First-principles data

compound  symmetry  theory  ΔE_f [eV atom⁻¹]
PrCu2Si2  I4/mmm  r²SCAN  -0.61
SrZn3O4  Cm  r²SCAN  -1.87
Ca3In2O6  Pmc2_1  r²SCANh  -2.58
AgSnF6  P-1  HSE  -2.05